With DFT-LDA, we obtain for monoclinic Mg3Al4 [C2/m, monoclinic] a shortest distance from Al to its first shell of neighbours of 2.885 Å and a longest distance from Al to its first shell of neighbours of 3.077 Å.

Calculations on monoclinic In2GaAlO6 [Cm, monoclinic] (-1.2% (100) biaxial strain) with r2SCAN meta-GGA yield a volume of 11.5 Å³ per atom.

With PET-OMat-S (machine-learned potential), we obtain for tetragonal ZrBrCl [P4/nmm, tetragonal] a bulk modulus of 51 GPa.

With RPBE, we obtain for tetragonal RuIr2Si6 [I4/mmm, tetragonal] a volume of 15.7 Å³ per atom.